We ran rev-vdW-DF2//r²SCAN+rVV10 on (cyclopentadienyl)tris(dimethylamido)hafnium adsorbed on a full inhibitor layer of butyl(dimethylamino)dimethylsilane (bound by SiMe2(nBu)(NMe2) + H* → SiC6H15* + C2H7N; 2.1 per nm²), less one molecule per cell, on a-SiO2 with an OH site density of 4.1 sites/nm² (1.45 nm² cell) (remark: not checked against measurements; one patch of a glass that a learned potential made; the slab has a lower form) and found that its adsorption energy of the intact molecule, negative when bound is -0.95 eV.

When MoCl5 adsorbed on a full inhibitor layer of pyridine (bound by pyridine → C5H4N* + H*; 3.8 per nm²), less one molecule per cell, on clean (001) surface of C54-TiSi2 (1.57 nm² cell) is calculated with rev-vdW-DF2//r²SCAN+rVV10 (remark: not checked against measurements; includes a rearrangement of the surface; the slab has a lower form), the adsorption energy of the intact molecule, negative when bound is -4.05 eV.

We ran r²SCAN+rVV10 on bis(tert-butylimido)bis(dimethylamido)molybdenum adsorbed on a full inhibitor layer of 3-hexyne (bound by hexyne → C6H9* + ½ H2; 2.8 per nm²) on TiN(100) (clean surface) (1.78 nm² cell) (remark: not checked against measurements; its electronic state is in doubt) and found that its adsorption energy of the intact molecule, negative when bound is -0.78 eV.

We ran rev-vdW-DF2//r²SCAN+rVV10 on Mo(CO)6 adsorbed on a full inhibitor layer of trichloro(propyl)silane (bound by Si(nPr)Cl3 → SiC3H7* + 3 Cl*; 1.3 per nm²) on bare W(110) (1.48 nm² cell) (remark: not checked against measurements; the adsorbed molecule has taken so much charge that it has all but reacted; the inhibitors move aside, over an unknown barrier) and found that its adsorption energy of the intact molecule, negative when bound is -2.93 eV.

We ran rev-vdW-DF2//r²SCAN+rVV10 on tetrakis(dimethylamido)hafnium adsorbed on a full inhibitor layer of thiophene (bound by thiophene → C4H3S* + ½ H2; 4.7 per nm²), less one molecule per cell, on Cu (111), bare (1.48 nm² cell) (remark: not checked against measurements) and found that its adsorption energy of the intact molecule, negative when bound is -0.69 eV.

When (dimethylamino)trimethylsilane adsorbed on Ru(0001) with a (2×2) overlayer of 0.25 ML O in hcp hollow sites (1.01 nm² cell) is calculated with r²SCAN+rVV10 (remark: not checked against measurements), the adsorption energy of the intact molecule, negative when bound is -1.21 eV.

When (cyclopentadienyl)tris(dimethylamido)hafnium adsorbed on a full inhibitor layer of HCOOH (bound by HCOOH + OH* → CHO2* + H2O; 6.7 per nm²) on a-HfO2 with an OH site density of 6.7 sites/nm² (1.19 nm² cell) is calculated with HSE06-D3(BJ)//r²SCAN+rVV10 (remark: not checked against measurements; one patch of a glass that a learned potential made), the adsorption energy of the intact molecule, negative when bound is -1.14 eV.

When MoO2Cl2 adsorbed on a full inhibitor layer of butylphosphonic acid (bound by BuPO3H2 → PC4H10O3* + ½ H2; 5.9 per nm²), less one molecule per cell, on Mo (110), bare (1.54 nm² cell) is calculated with rev-vdW-DF2//r²SCAN+rVV10 (remark: not checked against measurements; the adsorbed precursor has a lower state, perhaps behind a barrier; the adsorbed precursor is ionized, so this holds only at about one per cell; the reference layer relaxed to a lower form), the adsorption energy of the intact molecule, negative when bound is -0.96 eV.

We ran HSE06-D3(BJ)//r²SCAN+rVV10 on MoO2Cl2 adsorbed on a full inhibitor layer of butanethiol (bound by BuSH + OH* → C4H9S* + H2O; 5.2 per nm²) on a-InGaZnO4 with an OH site density of 6.9 sites/nm² (1.16 nm² cell) (remark: not checked against measurements; one patch of a glass that a learned potential made; the slab has a lower form) and found that its adsorption energy of the intact molecule, negative when bound is -0.50 eV.

When (dimethylamino)trimethylsilane adsorbed on AlN(0001), with NH2 on three in four of the top Al atoms and NH3 on the rest (1.00 nm² cell) is calculated with rev-vdW-DF2//r²SCAN+rVV10 (remark: not checked against measurements; the polar slab has an unscreened field), the adsorption energy of the intact molecule, negative when bound is -0.55 eV.

We ran rev-vdW-DF2//r²SCAN+rVV10 on MoCl5 adsorbed on a full inhibitor layer of acetylacetone (enol) (bound by Hacac + NH2* → C5H7O2* + NH3; 3.4 per nm²), less one molecule per cell, on amorphous Si3N4, surface groups: 4.3 NH2/nm² + 4.3 NH/nm² (1.16 nm² cell) (remark: not checked against measurements; one patch of a glass that a learned potential made; the slab has a lower form) and found that its adsorption energy of the intact molecule, negative when bound is -1.37 eV.

We ran optB88-vdW//r²SCAN+rVV10 on MoO2Cl2 adsorbed on a full inhibitor layer of butylamine (bound by BuNH2 + OH* → C4H10N* + H2O; 3.6 per nm²) on a-Al2O3 with an OH site density of 7.2 sites/nm² (1.11 nm² cell) (remark: not checked against measurements; one patch of a glass that a learned potential made; the slab has a lower form) and found that its adsorption energy of the intact molecule, negative when bound is -0.98 eV.

When MoCl5 adsorbed on a full inhibitor layer of butylphosphonic acid (bound by BuPO3H2 + OH* → PC4H10O3* + H2O; 3.4 per nm²) on a-TiO2 with an OH site density of 4.1 sites/nm² (1.46 nm² cell) is calculated with optB88-vdW//r²SCAN+rVV10 (remark: not checked against measurements; one patch of a glass that a learned potential made), the adsorption energy of the intact molecule, negative when bound is -0.96 eV.

We ran optB88-vdW//r²SCAN+rVV10 on SiH4 adsorbed on bare Si(100), with buckled dimers (p(2×2)) (1.18 nm² cell) (remark: not checked against measurements) and found that its adsorption energy of the intact molecule, negative when bound is -0.42 eV.

We ran rev-vdW-DF2//r²SCAN+rVV10 on tetrakis(dimethylamido)hafnium adsorbed on a full inhibitor layer of (dimethylamino)trimethylsilane (bound by SiMe3(NMe2) + H* → SiC3H9* + C2H7N; 3.9 per nm²), less one molecule per cell, on a-Ta2O5 with an OH site density of 4.7 sites/nm² (1.27 nm² cell) (remark: not checked against measurements; one patch of a glass that a learned potential made; the slab has a lower form) and found that its adsorption energy of the intact molecule, negative when bound is -0.56 eV.